BaAu₂GeTe₄ (010) surface (I222), 11.9 Å thick film; HSE06; ⟨d_NN⟩ 2.725 angstrom; film thickness measured between the outermost atomic centers 11.74 angstrom; minimum nearest-neighbour distance 2.598 angstrom
BaCaZn (P4/nmm); vdW-DF2; mean density of states in a window of roughly ±0.4 eV centred on E_F 1.047 states/eV per atom
K₂Ca₂AsP (P4mm); r2SCAN; mean atomic volume 32.4 Å^3/atom
MgCd₅S₂Te₄ (P1), Hg-on-Cd substitution (Hg_Cd) (site 4 of 5), 1 out of 10; GAM; computed maximum bandgap in the neighbourhood of the Fermi energy 0.460 eV; computed occupied-unoccupied gap 0.460 eV
Rh₂Ni₃, slab model of the (0001) surface, thickness ≈ 10 Å, indexed as {111} in the underlying cubic cell; PBEsol+SOC; magnetization M 0.70 μ_B/atom
KNaTa₂O₆ (Amm2); r2SCAN; a 7.925 angstrom; unit cell dimension b 5.614 angstrom; lattice parameter c 5.620 angstrom
zinc tin trioxide (Pnma); MACE-MPA-0 (machine-learned potential); mean atomic volume 11.5 Å^3/atom
La₅Ag₃ (P4/mmm); PBEsol; mean density of states in a window of roughly ±0.4 eV centred on E_F 1.141 states/eV per atom
Li₂SrAsH (Cmcm), neutral H-site vacancy (V_H), periodic cell with 40 atoms; r2SCAN+rVV10; M_tot per cell 1 μB; largest atomic spin magnetic moment 0.055 μB
BaRhTeO₆ (112̄0) surface (P312), 10.5 Å thick film; HSE06 (remark: doubtful: a missing or small moment may come from starting with too little spin, or none); magnetization M 0.00 μ_B/atom
Ca₂MgCu₄Ga₃ (C222), Au-on-Cu substitution (Au_Cu) (site 2 of 3), 1 out of 12; PET-MAD-S 1.6 (machine-learned potential); substitution energy E_sub -0.62 eV
Au₂SiTe₄ (101) surface (I4̄2m), 15.6 Å thick film; r2SCAN+SOC; work function φ 5.09 eV
HfMn₄As₂ (P4₂/mnm); HSE06 (remark: doubtful); magnetization M 1.83 μ_B/atom
Sc₄TiSb₅, slab model of the (001) surface, approximately 14 Å thick, {100} in cubic notation, with zirconium replacing the outermost scandium; HSE06; mean density of states in a window of roughly ±0.2 eV centred on E_F 0.522 states/eV per atom
Fr₂KI₃ (P3̄m1); HSE06; formation enthalpy -1.67 eV atom⁻¹
KNa₂P (110) surface (Fm3̄m), 7.6 Å thick film; LAK; ionisation energy 3.26 eV